DFT results

triclinic C₆H₁₄N₄S₂ (P-1); r2SCAN+rVV10; H–N nearest-neighbor distance 1.04 Å; C–H nearest-neighbor distance 1.09 Å; C–N nearest-neighbor distance 1.18 Å; C–S nearest-neighbor distance 1.62 Å
tetragonal LaRhSi₃ (I4mm); r2SCAN meta-GGA; Rh–Si nearest-neighbor distance 2.38 Å; La–Si nearest-neighbor distance 3.14 Å
SrLa3Ru (Pm-3m); r2SCAN meta-GGA; La–Ru nearest-neighbor distance 2.86 Å; Sr–La nearest-neighbor distance 4.04 Å
FeIr2 (C2/m); r2SCAN meta-GGA; Fe–Ir nearest-neighbor distance 2.62 Å
orthorhombic F₈HgLiMg₂ (Cmmm); r2SCAN meta-GGA; Mg–F nearest-neighbor distance 1.97 Å; Li–F nearest-neighbor distance 1.99 Å; Hg–F nearest-neighbor distance 2.09 Å
tetragonal BaZn₄ (I4/mmm); r2SCAN meta-GGA; first-neighbor distance r(Zn–Zn) 2.58 Å; Ba–Zn nearest-neighbor distance 3.49 Å
monoclinic Ca₂Na₃Te₆U (C2/m); r2SCAN+rVV10; U–Te nearest-neighbor distance 3.00 Å; Ca–Te nearest-neighbor distance 3.15 Å; Na–Te nearest-neighbor distance 3.18 Å
tetragonal Ca₂Rh₄Sb₃Y (P-4m2); r2SCAN meta-GGA; Rh–Sb nearest-neighbor distance 2.54 Å; Y–Rh nearest-neighbor distance 2.75 Å; Ca–Sb nearest-neighbor distance 3.30 Å
triclinic C₁₄H₁₆O₄S (P-1); r2SCAN+rVV10; C–H nearest-neighbor distance 1.09 Å; C–O nearest-neighbor distance 1.22 Å; first-neighbor distance r(C–C) 1.37 Å; C–S nearest-neighbor distance 1.73 Å
monoclinic As₄NiPd₃TiZr₂ (Pm); r2SCAN meta-GGA; Ni–As nearest-neighbor distance 2.38 Å; Pd–As nearest-neighbor distance 2.45 Å; Zr–As nearest-neighbor distance 2.64 Å; Ti–As nearest-neighbor distance 2.71 Å
La2BiSb (R-3m); r2SCAN+rVV10; La–Sb nearest-neighbor distance 3.27 Å; La–Bi nearest-neighbor distance 3.31 Å
monoclinic AgClTe (C2/m); r2SCAN+rVV10; Ag–Cl nearest-neighbor distance 2.54 Å; first-neighbor distance r(Te–Te) 2.70 Å